Simulation summary

triclinic Br<sub>4</sub>InOW [P-1] by r2SCAN+rVV10 => theoretical density 5.895 g cm⁻³, average nearest-neighbour interatomic distance 2.446 angstrom, average nearest-neighbor distance around In (CN = 8) 3.281 angstrom
monoclinic AgAuS<sub>4</sub> [P2/c], neutral Ag-on-Au antisite defect, 24-atom cell by DD-r2SCANH => calculated energy gap between occupied and unoccupied states 0.430 eV
monoclinic Ag<sub>2</sub>CsHfRbSe<sub>4</sub> [P2], neutral Hf monovacancy, 36-atom cell, from the pure elements by DFT-PBEsol => formation enthalpy 6.41 eV
cubic Cr<sub>3</sub>Ir [Pm-3n], W substituting for Ir, 1 in 8 by r2SCAN-L => DOS within ~0.4 eV of E<sub>F</sub> 1.338 states/eV per atom
tetragonal Se<sub>4</sub>Ti<sub>5</sub> [I4/m], Pb substituting for Ti (7-fold site), 1 in 15 by DFT-HSE06 => DOS within ~0.4 eV of E<sub>F</sub> 0.441 states/eV per atom
orthorhombic FeGaIr<sub>2</sub>PdTi<sub>2</sub>Zn [I2<sub>1</sub>2<sub>1</sub>2<sub>1</sub>] by MACE-MPA-0 (machine-learned potential) => atomic volume 14.1 Å³ per atom
triclinic S<sub>5</sub>Sb<sub>2</sub>Si<sub>2</sub>Te [P1] by r2SCAN+D3(BJ) => E<sub>form</sub> -0.43 eV per atom
NiAs-type BaO [P63/mmc], (11-20) surface, 7.5 Å film by r2SCAN+rVV10 => E<sub>vac</sub> − E<sub>CBM</sub> 0.64 eV; vs measured: BaO (Fm-3m): electron affinity 0.6 eV (approximate, oxide cathode, photoemission and absorption thresholds)
tetragonal GaPdZr<sub>2</sub> [P4/mmm], (110) surface plane, 8.5 Å film by DFT-HSE06 => calculated bandgap 0.00 eV
tetragonal CrFeSi<sub>2</sub>Y [I-4m2] by DFT-PBEsol => bulk modulus 142 GPa
tetragonal FeMnNi<sub>6</sub> [P4/mmm], neutral Ni monovacancy (next to 4 Fe and 8 Ni), 32-atom cell, from the pure elements by PET-OMat-S (machine-learned potential) => formation enthalpy 1.82 eV
monoclinic As<sub>5</sub>Bi<sub>3</sub>Se<sub>12</sub> [Pm] by DFT-PBEsol => directionally averaged hole effective mass (harmonic mean) 0.387 m_e